NaHfRuH$_6$ in No. 146 was studied in DFT-r2SCAN, where its net magnetization equals 0.00 Bohr magnetons per atom. Within DFT-r2SCAN, TaP in No. 109 is found to have a net magnetization of 0.00 Bohr magnetons per atom. Within r²SCAN+rVV10, ScRuP in No. 62 is found to have a net magnetization of 0.00 Bohr magnetons per atom. Within DFT-r2SCAN, NbON in C2/m is found to have a net magnetization of 0.00 Bohr magnetons per atom. Within DFT-HSE06, KAg$_3$S$_2$ in No. 164 is found to have a net magnetization of 0.00 Bohr magnetons per atom. SrCaHg2 in Fm-3m was studied in DFT-PBEsol, where its net magnetization equals 0.00 Bohr magnetons per atom. Within DFT-r2SCAN, ScNbTc$_4$ in No. 216 is found to have a net magnetization of 0.00 Bohr magnetons per atom. Within DFT-r2SCAN, KWSbO$_6$ in No. 46 is found to have a net magnetization of 0.00 Bohr magnetons per atom. Within r²SCAN+rVV10, CsHg$_2$AsI$_2$ in No. 115 is found to have a net magnetization of 0.00 Bohr magnetons per atom. La3MgAlS7 in P63 was studied in DFT-r2SCAN, where its net magnetization equals 0.00 Bohr magnetons per atom. Within HSE06+D3, Bi$_3$TeBr$_7$ in No. 143 is found to have a net magnetization of 0.00 Bohr magnetons per atom. Within r²SCAN+rVV10, K$_5$CuAs$_2$ in No. 194 is found to have a net magnetization of 0.00 Bohr magnetons per atom. adamite (Zn$_2$(AsO$_4$)(OH)) was studied in r²SCAN+rVV10, where its net magnetization equals 0.00 Bohr magnetons per atom. PdCu2Zn in P4/mmm was studied in DFT-r2SCAN, where its net magnetization equals 0.00 Bohr magnetons per atom. KNiIn$_8$ in No. 225 was studied in DFT-r2SCAN, where its net magnetization equals 0.00 Bohr magnetons per atom. Within DFT-r2SCAN, ThPa$_3$Co$_4$Sn$_4$ in No. 189 is found to have a net magnetization of 0.02 Bohr magnetons per atom. Within r²SCAN+rVV10, Li$_3$LaI$_6$ in No. 12 is found to have a net magnetization of 0.00 Bohr magnetons per atom. PbO$_2$ in No. 164 was studied in DFT-r2SCAN, where its net magnetization equals 0.00 Bohr magnetons per atom. Within DFT-r2SCAN, ScZnGa$_2$ in No. 123 is found to have a net magnetization of 0.00 Bohr magnetons per atom. Within r²SCAN+rVV10, NaNb2O4Br3 in Cmm2 is found to have a net magnetization of 0.00 Bohr magnetons per atom. Within DFT-r2SCAN, CuTh$_5$PO$_9$ in No. 164 is found to have a net magnetization of 0.00 Bohr magnetons per atom. Within DFT-r2SCAN, NaCa$_3$Rh$_3$H$_{12}$ in No. 166 is found to have a net magnetization of 0.00 Bohr magnetons per atom. Within r²SCAN+rVV10, NaCeBr$_5$ in No. 82 is found to have a net magnetization of 0.00 Bohr magnetons per atom. SbOF in No. 14 was studied in r²SCAN+D4, where its net magnetization equals 0.00 Bohr magnetons per atom. Within DFT-r2SCAN, Ca$_3$Y$_5$Al$_4$ in No. 123 is found to have a net magnetization of 0.00 Bohr magnetons per atom. ZnGeP$_2$S$_6$ in No. 146 was studied in DFT-r2SCAN, where its net magnetization equals 0.00 Bohr magnetons per atom. Zr$_2$Ir in No. 140 was studied in DFT-r2SCAN, where its net magnetization equals 0.00 Bohr magnetons per atom. γ-CaSO$_4$ in No. 180 was studied in DFT-r2SCAN, where its net magnetization equals 0.00 Bohr magnetons per atom. Within DFT-r2SCAN, Pd4GaAl5 in P-3m1 is found to have a net magnetization of 0.00 Bohr magnetons per atom. KAgPo in No. 129 was studied in r²SCAN+rVV10, where its net magnetization equals 0.00 Bohr magnetons per atom. As$_4$S in No. 51 was studied in r²SCAN+rVV10, where its net magnetization equals 0.00 Bohr magnetons per atom. BaIr$_2$H$_7$ in No. 65 was studied in DFT-PBEsol, where its net magnetization equals 0.00 Bohr magnetons per atom.